{"compound": "phosphorus-doped oxide (PSG) with 1 P per 8 Si (Si32P4O74 cell)", "system": "reaction Si-O + H2S → Si-SH + H-O of one molecule with one Si-O bond, pristine network before the molecule arrives, at one representative 1.62 Å bond from the attacked Si in its SiO4 unit to the leaving O, which bridges 2 Si at 141°", "method": "r2SCAN+rVV10", "remark": "the glass is a bond-switching model", "Bader charge of the attacked Si [e]": 3.26, "Bader charge of the leaving O [e]": -1.63}
{"compound": "surface step Mo(C6H6)(CO)3* → Mo(cyclo[CCHCHCHCHCH])(CO)3* + H* on an Mo(110) surface pre-dosed with 9.1 NH per nm²", "system": "simulation cell of 1.75 nm² in the surface plane", "method": "harmonic transition-state theory on rev-vdW-DF2", "remark": "this method missed its lab check on clean surfaces' barriers; the barrier may be too high, as the path starts above the reactants' lowest state; counts from the reactant's rearranged layer; the top may be too high, as its layer is in a higher form than the reactant's; may be too fast, as any rise to the separated fragments isn't counted", "log10 of the reaction probability per collision from the gas (300 °C, if the layer doesn't block it)": 0.0}